Calculated properties

We ran r2SCAN meta-GGA on tetragonal Al6Cu2Ni3Co (P4mm) and found that its heat of formation is -0.5 eV/atom. When triclinic HgCd3Zn2S4Se2 (P1) is calculated with DFT (PBEsol), the heat of formation is -0.6 eV/atom. When a neutral O interstitial in HfNb2B4 (Immm) (35-atom cell) is calculated with rMS-RPBEl, the density of states within about 0.4 eV of the Fermi energy is 0.192 states/eV per atom. We ran DFT (PBEsol) on the (100) surface of NiAlNO (P4/nmm) (7.1 Å film) and found that its work function Φ is 4.2 eV. When a (11-20) film of HfMgAs2 (thickness ≈ 8 Å, indices referred to the ordered cell, Bi substituted for the outermost As) is calculated with DFT (PBEsol), the work function Φ is 4.2 eV. We ran SG4 on tetragonal GaRh2CaGe(100) (I4mm) (t_film = 4.2 Å) (remark: doubtful: it includes the strain energy of another functional's geometry) and found that its surface energy per unit area is 1.6 J m-2. We ran PET-OMat-S (machine-learned potential) on Si substituting for Al (site 2 of 2) in InAlO3 (R3) (1 in 8) and found that its substitution energy E_sub is 1.6 eV. We ran r2SCAN meta-GGA on CaPtSb (Pnma) and found that its lattice parameter a is 7.392 Å, its unit-cell edge length b is 4.589 Å and its cell parameter along the c axis is 7.904 Å. We ran rVV10 on a sheet of monoclinic AsS2 (C2) (3-layer stack) and found that its calculated direct gap Eg,dir is 1.819 eV. We ran DFT-LDA on trigonal AlCaSiH(11-20) (P3m1) (t_film = 8.2 Å) and found that its calculated direct gap Eg,dir is 0.884 eV. We ran r2SCAN meta-GGA on hexagonal Ga2Gd(11-20) (P6/mmm) (t_film = 4.2 Å) and found that its work function Φ is 4.1 eV. When a neutral silicon antisite on the tin site in orthorhombic ordered Si0.5Ge0.25Sn0.25 (I2_12_12_1) (32-atom supercell, elemental reference states) is calculated with r2SCAN meta-GGA, the defect formation energy is -0.2 eV.